First-principles data

| Compound | Space group | Theory | Result |
|---|---|---|---|
| SrCa2As2 | P-3m1, trigonal | GW (G₀W₀@r2SCAN) | calculated minimum direct energy gap 2.78 eV; quasiparticle weight at the valence band maximum 0.76; spectral weight of the quasiparticle peak at the CBM 0.78; calculated E_gap with SO coupling 2.65 eV; calculated minimum direct band gap with spin-orbit coupling 2.76 eV |
| YAg(SeO4)2 | R-3, rhombohedral | r2SCAN meta-GGA | B/G 2.58; speed of longitudinal sound waves 3.48 km s⁻¹; transverse speed of sound 1.76 km s⁻¹; Debye-averaged speed of sound 1.97 km s⁻¹; Debye temperature TD 244 K; minimum lattice thermal conductivity 0.67 W/mK |